Relaxed structures from a DFT study of C on Si's site near the interface of nitrided SiO2 on the polar faces of 4H-SiC

They can include metastable forms and reference structures, such as a clean host or a free molecule. Learned potentials proposed many of the starting structures, and made any amorphous part.

A periodic cell (C84H3N13O62Si121, charge +2), relaxed in r2SCAN:
283
Lattice="11.0972 0 0 -0.4268 11.089 0 -0.4669 -0.38 26.8402" pbc="T T T"
O 6.06 5.86 0.341
C 8.016 0.706 0.537
C 2.035 2.05 0.708
C 3.348 7.301 0.711
C 0.223 7.954 0.664
C 10.155 2.946 0.778
C 1.24 5.066 0.84
C 6.451 6.997 0.807
N 5.006 1.389 0.923
N 7.123 3.519 0.939
N 4.143 4.203 0.944
N 8.45 8.879 0.867
N 5.415 9.684 0.865
N 2.463 10.256 0.93
N 10.579 11 0.886
N 9.268 5.84 0.974
Si 9.754 1.15 1.31
Si 4.985 8.062 1.348
Si 2.009 8.562 1.331
Si 10.108 9.342 1.296
Si 7.143 10.068 1.264
Si 1.592 0.334 1.368
Si 6.704 1.845 1.358
Si 3.727 2.545 1.385
Si 0.784 3.338 1.419
Si 8.799 4.126 1.417
Si 5.788 4.529 1.372
Si 2.962 5.508 1.424
Si 8.216 7.201 1.388
Si 4.13 10.812 1.379
Si -0.122 6.254 1.453
C 1.592 0.386 3.249
C 9.699 1.143 3.203
C 6.72 1.85 3.237
C 5.868 4.847 3.201
C 7.991 7.075 3.247
C 5.006 7.807 3.217
C 2.003 8.502 3.219
C 10.149 9.253 3.201
C 7.146 10.043 3.178
C 3.715 2.588 3.264
C 0.759 3.341 3.279
C 8.842 4.092 3.27
C 2.896 5.567 3.276
C -0.104 6.292 3.297
C 4.144 10.747 3.257
Si 6.282 0.144 3.893
Si 3.291 0.875 3.915
Si 0.313 1.613 3.888
Si 8.418 2.355 3.886
Si 5.433 3.085 3.887
Si 2.461 3.833 3.917
Si 10.56 4.565 3.915
Si 7.57 5.331 3.883
Si 4.592 6.071 3.88
Si 1.605 6.792 3.906
Si 9.724 7.551 3.901
Si 6.719 8.323 3.868
Si 3.7 9.032 3.888
Si 0.737 9.75 3.883
Si 8.856 10.5 3.85
C 8.845 10.487 5.746
C 6.282 0.142 5.78
C 3.296 0.879 5.793
C 0.309 1.613 5.771
C 8.42 2.357 5.769
C 5.441 3.106 5.766
C 2.454 3.841 5.789
C 10.554 4.574 5.785
C 7.56 5.331 5.763
C 4.593 6.067 5.763
C 1.596 6.795 5.786
C 9.695 7.541 5.777
C 6.707 8.29 5.76
C 3.715 9.01 5.775
C 0.736 9.741 5.769
Si 1.587 0.376 6.407
Si 9.698 1.117 6.395
Si 6.715 1.867 6.413
Si 3.734 2.609 6.412
Si 0.741 3.34 6.409
Si 8.838 4.09 6.397
Si 5.861 4.832 6.412
Si 2.885 5.568 6.411
Si -0.12 6.304 6.408
Si 7.985 7.052 6.411
Si 5.003 7.787 6.414
Si 2.011 8.516 6.429
Si 10.125 9.266 6.412
Si 7.138 10.006 6.411
Si 4.148 10.737 6.425
C 1.586 0.369 8.278
C 9.693 1.109 8.266
C 6.708 1.868 8.295
C 3.738 2.609 8.283
C 0.739 3.342 8.281
C 8.829 4.095 8.264
C 5.852 4.827 8.294
C 2.884 5.568 8.283
C -0.13 6.314 8.278
C 7.985 7.047 8.297
C 4.997 7.78 8.298
C 2.009 8.515 8.317
C 10.122 9.263 8.298
C 7.131 9.998 8.295
C 4.142 10.73 8.309
Si -0.115 -0.101 8.938
Si 7.989 0.634 8.934
Si 5 1.371 8.941
Si 2.037 2.084 8.889
Si 10.095 2.844 8.865
Si 7.134 3.598 8.933
Si 4.148 4.332 8.946
Si 1.168 5.099 8.889
Si 9.27 5.808 8.931
Si 6.276 6.551 8.941
Si 8.415 8.775 8.939
Si 5.423 9.498 8.947
Si 3.291 7.283 8.958
Si 0.294 8.025 8.954
Si 2.431 10.239 8.96
C 2.043 2.072 10.746
C 10.084 2.841 10.712
C 1.164 5.111 10.748
C -0.111 -0.094 10.839
C 7.987 0.637 10.826
C 4.991 1.369 10.832
C 7.137 3.601 10.824
C 9.27 5.804 10.83
C 6.274 6.548 10.833
C 8.414 8.781 10.829
C 5.413 9.487 10.843
C 4.145 4.332 10.85
C 3.279 7.274 10.861
C 0.279 8.02 10.858
C 2.422 10.232 10.866
Si 0.73 3.338 11.156
Si 9.707 1.148 11.441
Si 6.699 1.876 11.444
Si 8.863 4.068 11.444
Si 7.988 7.051 11.44
Si 1.587 0.397 11.508
Si 3.702 2.603 11.465
Si 5.863 4.825 11.479
Si 2.843 5.544 11.493
Si -0.124 6.28 11.494
Si 4.985 7.755 11.497
Si 1.982 8.498 11.496
Si 10.117 9.283 11.482
Si 7.119 10.002 11.457
Si 4.138 10.728 11.468
C 0.729 3.331 12.88
C 9.721 1.173 13.338
C 6.681 1.885 13.311
C 7.992 7.06 13.303
C 7.108 10.011 13.342
C 3.683 2.611 13.371
C 8.894 4.053 13.365
C 5.897 4.832 13.39
C 2.819 5.505 13.431
C -0.136 6.255 13.449
C 4.963 7.725 13.418
C 1.961 8.485 13.382
C 10.108 9.312 13.39
C 4.132 10.711 13.358
C 1.586 0.417 13.498
Si 6.252 0.159 13.948
Si 0.354 1.841 13.906
Si 8.401 2.359 13.936
Si 2.208 3.737 13.896
Si -0.38 4.385 13.911
Si 7.65 5.334 13.928
Si 3.677 8.982 13.943
Si 8.802 10.554 13.948
Si 3.329 0.888 14.012
Si 5.417 3.127 13.988
Si 9.667 7.587 13.969
Si 6.694 8.267 13.976
Si 4.547 5.965 14.056
Si 1.557 6.73 14.092
Si 0.711 9.744 14.083
C 0.732 3.302 15.202
O 7.913 5.467 15.547
H 6.704 8.262 15.457
O 3.633 0.966 15.638
O 8.385 2.184 15.577
O 3.475 8.933 15.569
O 8.558 10.731 15.587
N 6.299 0.403 15.693
N 5.37 3.099 15.75
O 4.546 5.682 15.698
N 9.479 7.786 15.685
N 0.723 9.424 15.836
N 1.609 6.788 15.878
Si 7.921 0.743 16.196
Si 5.056 1.46 16.292
H 0.717 3.276 16.291
Si 2.119 8.428 16.306
Si 8.957 6.325 16.438
Si 4.996 4.488 16.724
O 10.326 5.441 16.687
Si 10.455 8.785 16.718
Si 0.57 6.251 17.18
O 6.106 5.143 17.724
O -0.007 7.678 17.744
O 7.912 0.827 17.781
O 3.886 3.925 17.815
O 8.216 6.744 17.788
O 2.568 8.391 17.84
O 4.907 1.514 17.913
O 9.76 9.703 17.864
Si 6.856 6.316 18.531
O 1.054 5.636 18.635
Si 3.988 2.589 18.735
O 5.935 7.64 18.711
O 0.263 0.665 18.898
O 2.521 1.974 19.001
Si 7.602 0.352 19.277
Si 9.995 10.474 19.259
Si 2.437 8.826 19.371
O 6.013 10.303 19.363
O 2.049 10.395 19.387
Si 1.724 0.727 19.598
O 8.982 -0.246 19.837
Si 5.504 8.799 19.752
O 7.39 5.76 19.956
Si 0.605 6.377 20.037
O 3.915 8.741 20.021
O 7.363 1.707 20.136
O 1.386 7.819 20.117
O 4.636 2.841 20.197
O 10.061 6.235 20.27
O -0.393 9.806 20.607
Si 8.726 5.456 20.802
O 8.93 3.834 20.895
O 1.462 0.836 21.216
O 6.184 8.387 21.166
Si 7.915 2.643 21.342
O 1.153 5.623 21.385
Si 5.147 2.618 21.695
O 6.566 3.371 21.926
Si 0.238 10.651 21.858
O 5.443 1.081 22.129
O 7.732 10.197 22.236
O 8.315 5.93 22.319
O 8.603 1.707 22.48
Si 6.582 9.122 22.523
O 4.002 3.161 22.717
O 10.582 0.035 22.841
O 1.297 9.864 22.826
Si 9.007 0.232 23.02
Si 1.196 5.764 22.972
O 5.331 9.828 23.253
Si 5.312 0.263 23.514
O 2.27 6.887 23.452
O 7.08 7.983 23.541
O 1.774 4.371 23.556
Si 7.581 6.487 23.602
O -0.202 6.129 23.697
O 3.75 0.266 23.845
Si 3.132 3.639 23.953
O 6.196 5.504 23.976
Si 2.118 10.343 24.138
C 4.999 5.776 24.333
O 4.637 7.008 24.456
O 8.632 -0.04 24.594
O 4.183 4.828 24.631
Si 2.997 7.468 24.741
O 6.165 0.89 24.762
O 2.801 9.039 24.844
O 8.515 6.404 24.893
O 1.609 0.1 25.149
O 2.695 2.565 25.063
Si 10.074 6.021 25.097
O 0.001 2.13 25.193
O 8.316 2.348 25.318
O 10.022 4.438 25.442
Si 7.625 0.858 25.5
Si 1.476 1.63 25.678
Si 9.78 2.876 25.799
O 2.673 6.723 26.122
O -0.31 7.141 26.082
H 0.811 4.684 26.59

A periodic cell (C84H3N13O62Si121, charge +3, net moment 1 μB), relaxed in r2SCAN:
283
Lattice="11.0972 0 0 -0.4268 11.089 0 -0.4669 -0.38 26.8402" pbc="T T T"
O 5.817 7.139 0.225
C 8.008 0.68 0.537
C 2.058 2.07 0.706
C 3.233 7.339 0.702
C 0.184 7.947 0.661
C 10.176 2.914 0.784
C 1.265 5.056 0.844
C 6.606 6.303 0.807
N 5.016 1.413 0.915
N 7.167 3.538 0.945
N 4.229 4.298 0.94
N 8.381 8.774 0.875
N 5.37 9.678 0.865
N 2.442 10.273 0.928
N 10.558 10.972 0.886
N 9.348 5.782 0.994
Si 9.749 1.127 1.307
Si 6.714 1.857 1.349
Si 4.845 8.087 1.308
Si 1.944 8.591 1.32
Si 10.056 9.303 1.287
Si 7.114 10.022 1.255
Si 1.58 0.344 1.359
Si 3.768 2.603 1.361
Si 0.799 3.332 1.419
Si 8.846 4.093 1.429
Si 5.893 4.632 1.406
Si 2.972 5.531 1.424
Si 8.232 7.067 1.407
Si 4.112 10.838 1.372
Si -0.084 6.24 1.464
C 1.586 0.394 3.244
C 9.698 1.137 3.207
C 6.725 1.856 3.235
C 3.726 2.61 3.25
C 5.015 7.797 3.154
C 1.998 8.511 3.213
C 10.139 9.247 3.197
C 7.14 10.036 3.171
C 4.139 10.761 3.249
C 0.767 3.343 3.282
C 8.858 4.084 3.286
C 5.886 4.84 3.265
C 2.905 5.577 3.279
C -0.089 6.293 3.309
C 8.005 7.054 3.262
Si 6.725 8.313 3.842
Si 8.851 10.496 3.843
Si 6.283 0.147 3.879
Si 3.288 0.89 3.899
Si 0.311 1.616 3.885
Si 8.424 2.351 3.889
Si 5.438 3.084 3.892
Si 2.468 3.841 3.912
Si 10.572 4.565 3.92
Si 7.589 5.323 3.91
Si 4.601 6.073 3.878
Si 1.612 6.799 3.907
Si 9.728 7.55 3.904
Si 3.707 9.037 3.862
Si 0.731 9.757 3.873
C 6.708 8.286 5.746
C 8.846 10.486 5.745
C 6.285 0.143 5.774
C 3.297 0.886 5.785
C 0.31 1.616 5.773
C 8.423 2.356 5.776
C 5.444 3.104 5.775
C 2.459 3.846 5.79
C 10.562 4.576 5.794
C 7.572 5.328 5.785
C 4.598 6.073 5.764
C 1.603 6.8 5.79
C 9.702 7.543 5.782
C 3.722 9.012 5.76
C 0.737 9.745 5.766
Si 1.589 0.381 6.399
Si 9.701 1.116 6.391
Si 6.719 1.866 6.411
Si 3.736 2.611 6.409
Si 0.747 3.342 6.406
Si 8.847 4.088 6.402
Si 5.866 4.833 6.411
Si 2.891 5.573 6.407
Si -0.113 6.308 6.407
Si 7.991 7.054 6.408
Si 5.008 7.791 6.404
Si 2.017 8.521 6.418
Si 10.128 9.267 6.407
Si 7.139 10.004 6.398
Si 4.15 10.739 6.409
C 1.589 0.372 8.278
C 9.696 1.11 8.268
C 6.711 1.869 8.298
C 3.741 2.612 8.286
C 0.743 3.344 8.285
C 8.835 4.096 8.272
C 5.856 4.83 8.298
C 2.888 5.571 8.285
C -0.125 6.316 8.281
C 7.988 7.051 8.3
C 5 7.784 8.296
C 2.013 8.519 8.314
C 10.126 9.266 8.299
C 7.133 9.999 8.291
C 4.144 10.733 8.303
Si -0.11 -0.101 8.936
Si 7.993 0.632 8.931
Si 5.005 1.37 8.938
Si 2.041 2.085 8.89
Si 10.1 2.842 8.866
Si 7.139 3.598 8.933
Si 4.154 4.334 8.946
Si 1.174 5.102 8.889
Si 9.276 5.81 8.931
Si 6.28 6.553 8.939
Si 8.419 8.777 8.937
Si 5.427 9.499 8.942
Si 3.297 7.286 8.954
Si 0.3 8.027 8.952
Si 2.437 10.241 8.956
C 10.084 2.843 10.715
C -0.109 -0.091 10.841
C 7.988 0.639 10.827
C 4.992 1.372 10.832
C 2.046 2.073 10.752
C 7.139 3.605 10.826
C 1.166 5.116 10.75
C 9.272 5.808 10.833
C 6.275 6.553 10.834
C 8.415 8.787 10.829
C 5.414 9.491 10.842
C 4.147 4.336 10.853
C 3.281 7.278 10.86
C 0.279 8.024 10.859
C 2.423 10.236 10.866
Si 0.725 3.349 11.16
Si 9.705 1.154 11.447
Si 6.697 1.884 11.45
Si 7.987 7.059 11.445
Si 1.585 0.403 11.518
Si 3.701 2.611 11.473
Si 8.862 4.076 11.45
Si 5.861 4.833 11.485
Si 2.84 5.551 11.5
Si -0.126 6.287 11.501
Si 4.982 7.762 11.503
Si 1.979 8.504 11.501
Si 10.115 9.289 11.488
Si 7.116 10.009 11.463
Si 4.136 10.735 11.474
C 0.736 3.328 12.883
C 9.723 1.175 13.343
C 6.683 1.888 13.314
C 7.995 7.064 13.305
C 7.108 10.013 13.345
C 3.688 2.615 13.374
C 8.9 4.053 13.369
C 5.901 4.836 13.392
C 2.822 5.508 13.434
C 4.966 7.728 13.421
C 1.963 8.486 13.383
C 10.11 9.315 13.393
C 4.134 10.714 13.361
C 1.589 0.417 13.501
C -0.133 6.254 13.452
Si 0.352 1.845 13.918
Si 8.401 2.364 13.949
Si 2.207 3.743 13.909
Si -0.378 4.389 13.926
Si 7.652 5.34 13.937
Si 6.251 0.166 13.961
Si 3.328 0.894 14.025
Si 5.418 3.135 14.004
Si 9.665 7.593 13.981
Si 6.693 8.271 13.987
Si 3.675 8.987 13.953
Si 8.8 10.558 13.96
Si 4.546 5.971 14.068
Si 1.556 6.735 14.108
Si 0.71 9.746 14.098
C 0.731 3.306 15.21
H 6.702 8.267 15.466
O 3.635 0.974 15.644
O 8.386 2.187 15.585
O 7.916 5.471 15.55
O 3.472 8.938 15.575
O 8.555 10.736 15.593
N 6.298 0.411 15.699
O 4.543 5.685 15.701
N 9.475 7.793 15.689
N 5.372 3.107 15.756
N 0.723 9.426 15.841
N 1.611 6.791 15.884
Si 7.92 0.747 16.213
Si 5.056 1.468 16.307
H 0.715 3.28 16.298
Si 2.12 8.432 16.323
Si 8.956 6.331 16.448
Si 4.996 4.496 16.738
O 10.328 5.447 16.678
Si 10.45 8.792 16.728
Si 0.569 6.254 17.192
O 6.107 5.157 17.724
O -0.008 7.682 17.744
O 7.901 0.833 17.792
O 3.883 3.93 17.817
O 8.214 6.753 17.792
O 4.909 1.526 17.923
O 2.57 8.389 17.852
O 9.753 9.71 17.865
Si 6.853 6.328 18.543
O 1.046 5.638 18.641
Si 3.985 2.598 18.748
O 5.935 7.653 18.716
O 0.267 0.667 18.889
O 2.521 1.975 18.995
Si 7.598 0.362 19.296
Si 9.996 10.483 19.263
Si 2.436 8.828 19.386
O 6.012 10.311 19.38
O 2.048 10.397 19.386
Si 1.724 0.73 19.598
O 8.985 -0.234 19.839
Si 5.504 8.805 19.769
O 7.385 5.763 19.96
Si 0.596 6.378 20.049
O 3.914 8.744 20.033
O 7.364 1.721 20.146
O 1.384 7.817 20.122
O 4.63 2.858 20.205
O 10.051 6.248 20.27
O -0.392 9.812 20.605
Si 8.72 5.469 20.816
O 8.929 3.849 20.912
O 1.459 0.845 21.212
O 6.185 8.384 21.178
Si 7.911 2.658 21.355
O 1.133 5.613 21.39
Si 5.142 2.64 21.706
O 6.562 3.392 21.931
Si 0.234 10.662 21.858
O 5.438 1.103 22.135
O 7.721 10.213 22.226
O 8.301 5.958 22.324
O 8.593 1.719 22.494
Si 6.58 9.133 22.53
O 3.998 3.194 22.723
O 10.575 0.047 22.834
O 1.293 9.878 22.826
Si 9.001 0.239 23.017
Si 1.159 5.764 22.979
O 5.321 9.84 23.246
Si 5.307 0.275 23.514
O 2.191 6.924 23.454
O 1.766 4.389 23.574
Si 7.567 6.506 23.61
O 7.09 8.011 23.563
O -0.249 6.108 23.694
O 3.744 0.284 23.843
Si 3.13 3.665 23.963
O 6.175 5.533 23.974
Si 2.114 10.361 24.136
C 4.971 5.805 24.302
O 4.581 7.028 24.351
O 8.629 -0.049 24.591
O 4.176 4.851 24.649
Si 2.961 7.487 24.721
O 6.162 0.889 24.767
O 2.791 9.059 24.849
O 8.484 6.38 24.913
O 2.703 2.585 25.073
Si 10.047 6.005 25.103
O 1.61 0.114 25.154
O 0.006 2.131 25.19
O 8.316 2.333 25.332
Si 7.622 0.844 25.498
O 10.017 4.425 25.458
Si 1.483 1.645 25.675
Si 9.782 2.862 25.802
O 2.667 6.744 26.116
O -0.328 7.126 26.085
H 0.825 4.682 26.593

A periodic cell (C84H3N13O62Si121, charge +3, net moment 1 μB), relaxed in r2SCAN:
283
Lattice="11.0972 0 0 -0.4268 11.089 0 -0.4669 -0.38 26.8402" pbc="T T T"
O 6.06 5.865 0.346
C 8.015 0.706 0.535
C 2.035 2.05 0.705
C 3.347 7.3 0.706
C 0.223 7.954 0.659
C 10.155 2.945 0.775
C 1.241 5.066 0.837
C 6.451 6.997 0.808
N 5.006 1.389 0.922
N 7.124 3.519 0.938
N 4.143 4.203 0.943
N 8.45 8.879 0.864
N 5.415 9.685 0.863
N 2.463 10.256 0.929
N 10.578 11 0.885
N 9.268 5.839 0.974
Si 9.754 1.15 1.303
Si 4.981 8.066 1.342
Si 2.008 8.562 1.324
Si 10.109 9.342 1.288
Si 7.143 10.069 1.256
Si 1.592 0.335 1.361
Si 6.704 1.844 1.351
Si 3.726 2.544 1.378
Si 0.784 3.337 1.413
Si 8.801 4.124 1.41
Si 5.788 4.525 1.369
Si 2.962 5.508 1.418
Si -0.121 6.253 1.447
Si 8.222 7.201 1.383
Si 4.129 10.813 1.372
C 1.592 0.385 3.246
C 9.699 1.142 3.201
C 6.719 1.85 3.235
C 5.868 4.846 3.199
C 7.99 7.074 3.244
C 5.007 7.806 3.213
C 2.003 8.502 3.216
C 10.149 9.252 3.197
C 7.146 10.042 3.175
C 3.715 2.588 3.261
C 0.759 3.341 3.276
C 8.842 4.092 3.268
C 2.896 5.566 3.273
C -0.103 6.292 3.294
C 4.144 10.747 3.254
Si 8.856 10.499 3.842
Si 6.282 0.144 3.885
Si 3.29 0.875 3.908
Si 0.313 1.612 3.881
Si 8.418 2.354 3.879
Si 5.433 3.084 3.88
Si 2.461 3.832 3.91
Si 10.56 4.565 3.908
Si 7.571 5.331 3.876
Si 4.592 6.07 3.873
Si 1.605 6.791 3.899
Si 9.724 7.55 3.894
Si 6.719 8.323 3.86
Si 3.7 9.032 3.88
Si 0.737 9.75 3.875
C 8.846 10.486 5.744
C 6.283 0.141 5.778
C 3.297 0.878 5.791
C 0.309 1.612 5.769
C 8.42 2.356 5.767
C 5.441 3.106 5.764
C 2.454 3.84 5.787
C 10.555 4.573 5.783
C 7.561 5.331 5.761
C 4.593 6.066 5.76
C 1.597 6.794 5.784
C 9.696 7.54 5.774
C 6.707 8.29 5.757
C 3.716 9.009 5.772
C 0.737 9.741 5.767
Si 1.587 0.376 6.399
Si 9.698 1.116 6.386
Si 6.715 1.866 6.405
Si 3.734 2.608 6.404
Si 0.742 3.34 6.4
Si 8.839 4.089 6.389
Si 5.862 4.831 6.404
Si 2.886 5.567 6.402
Si -0.119 6.304 6.4
Si 7.986 7.052 6.403
Si 5.004 7.786 6.405
Si 2.012 8.515 6.421
Si 10.125 9.264 6.404
Si 7.139 10.005 6.402
Si 4.148 10.736 6.416
C 1.586 0.368 8.277
C 9.693 1.108 8.264
C 6.708 1.868 8.294
C 3.738 2.609 8.282
C 0.739 3.342 8.28
C 8.829 4.095 8.262
C 5.853 4.827 8.292
C 2.885 5.568 8.281
C -0.13 6.313 8.276
C 7.986 7.047 8.295
C 4.997 7.78 8.296
C 2.009 8.514 8.315
C 10.122 9.262 8.296
C 7.131 9.998 8.293
C 4.143 10.73 8.307
Si -0.114 -0.104 8.933
Si 7.99 0.631 8.929
Si 5.002 1.368 8.937
Si 2.038 2.083 8.886
Si 10.096 2.841 8.86
Si 7.136 3.596 8.928
Si 4.151 4.331 8.941
Si 1.17 5.099 8.884
Si 9.272 5.807 8.927
Si 6.278 6.549 8.937
Si 0.296 8.023 8.95
Si 8.417 8.773 8.934
Si 5.425 9.496 8.943
Si 3.294 7.282 8.953
Si 2.433 10.237 8.956
C 2.044 2.07 10.748
C 10.081 2.841 10.71
C 1.163 5.113 10.746
C -0.112 -0.094 10.837
C 7.985 0.637 10.824
C 4.99 1.369 10.83
C 7.137 3.602 10.822
C 4.146 4.333 10.849
C 9.27 5.805 10.828
C 6.273 6.549 10.832
C 8.413 8.783 10.827
C 5.412 9.487 10.841
C 3.279 7.275 10.859
C 0.277 8.02 10.856
C 2.42 10.232 10.865
Si 0.723 3.346 11.156
Si 9.703 1.152 11.444
Si 6.695 1.881 11.447
Si 8.859 4.072 11.447
Si 7.985 7.055 11.443
Si 1.582 0.4 11.515
Si 3.699 2.608 11.47
Si 5.859 4.829 11.482
Si 2.838 5.547 11.497
Si -0.128 6.283 11.498
Si 4.98 7.758 11.501
Si 1.977 8.5 11.499
Si 10.113 9.286 11.485
Si 7.115 10.005 11.46
Si 4.134 10.731 11.472
C 0.734 3.324 12.879
C 9.722 1.171 13.339
C 6.682 1.884 13.312
C 7.994 7.06 13.303
C 7.107 10.009 13.342
C 3.686 2.612 13.371
C 8.898 4.05 13.365
C 5.9 4.832 13.39
C 2.821 5.504 13.431
C -0.134 6.25 13.449
C 4.965 7.724 13.419
C 1.962 8.482 13.381
C 10.109 9.311 13.39
C 4.133 10.71 13.358
C 1.587 0.414 13.498
Si 0.35 1.841 13.914
Si 8.399 2.361 13.946
Si 2.205 3.739 13.906
Si -0.38 4.386 13.922
Si 7.651 5.336 13.935
Si 3.674 8.983 13.95
Si 6.25 0.162 13.958
Si 3.327 0.89 14.022
Si 5.417 3.131 14.001
Si 9.665 7.589 13.979
Si 6.692 8.267 13.984
Si 8.799 10.554 13.957
Si 4.545 5.966 14.067
Si 1.555 6.731 14.105
Si 0.709 9.742 14.094
C 0.729 3.302 15.206
O 7.918 5.466 15.548
H 6.702 8.264 15.464
O 3.633 0.968 15.641
O 8.386 2.183 15.582
O 3.472 8.934 15.571
O 8.555 10.732 15.59
N 6.298 0.407 15.696
O 4.544 5.679 15.701
N 9.476 7.789 15.688
N 5.371 3.101 15.754
N 0.723 9.422 15.837
N 1.612 6.787 15.88
Si 7.92 0.743 16.21
Si 5.055 1.462 16.304
H 0.714 3.276 16.295
Si 2.12 8.428 16.319
Si 8.958 6.326 16.446
Si 4.997 4.49 16.738
O 10.33 5.442 16.677
Si 10.452 8.787 16.727
Si 0.572 6.249 17.189
O 6.11 5.148 17.723
O -0.006 7.677 17.741
O 7.906 0.828 17.789
O 3.884 3.924 17.817
O 8.216 6.747 17.79
O 2.572 8.387 17.847
O 4.906 1.517 17.919
O 9.76 9.709 17.864
Si 6.856 6.319 18.542
O 1.054 5.634 18.637
Si 3.986 2.591 18.748
O 5.935 7.642 18.713
O 0.264 0.666 18.9
O 2.521 1.973 19.004
Si 7.601 0.351 19.291
Si 9.997 10.476 19.266
Si 2.438 8.826 19.381
O 6.011 10.304 19.367
O 2.048 10.394 19.382
Si 1.725 0.726 19.604
O 8.982 -0.25 19.839
Si 5.505 8.799 19.761
O 7.393 5.757 19.959
Si 0.607 6.372 20.047
O 3.915 8.74 20.028
O 7.367 1.708 20.143
O 1.386 7.816 20.118
O 4.64 2.848 20.201
O 10.063 6.233 20.27
O -0.39 9.803 20.607
Si 8.729 5.456 20.81
O 8.933 3.835 20.901
O 1.465 0.831 21.22
O 6.188 8.384 21.17
Si 7.917 2.645 21.351
O 1.157 5.616 21.388
Si 5.149 2.621 21.702
O 6.568 3.374 21.932
Si 0.24 10.646 21.863
O 5.442 1.083 22.13
O 7.725 10.203 22.236
O 8.317 5.937 22.323
O 8.607 1.709 22.487
Si 6.581 9.123 22.528
O 4 3.166 22.718
O 10.581 0.029 22.842
O 1.298 9.858 22.828
Si 9.007 0.231 23.021
Si 1.198 5.762 22.976
O 5.326 9.827 23.253
Si 5.309 0.262 23.514
O 2.269 6.889 23.451
O 7.081 7.988 23.548
O 1.773 4.371 23.565
Si 7.58 6.491 23.605
O -0.204 6.129 23.694
O 3.747 0.267 23.846
Si 3.134 3.641 23.957
O 6.198 5.505 23.979
Si 2.119 10.341 24.139
C 5.001 5.776 24.334
O 4.638 7.008 24.457
O 8.633 -0.04 24.596
O 4.186 4.828 24.635
Si 2.998 7.468 24.738
O 6.163 0.889 24.763
O 8.514 6.405 24.898
O 2.803 9.039 24.85
O 2.698 2.564 25.067
Si 10.073 6.022 25.092
O 1.608 0.097 25.151
O 0.001 2.13 25.191
O 8.314 2.349 25.318
O 10.022 4.439 25.444
Si 7.623 0.859 25.494
Si 1.476 1.629 25.672
Si 9.779 2.877 25.792
O 2.673 6.721 26.12
O -0.308 7.14 26.081
H 0.812 4.683 26.587
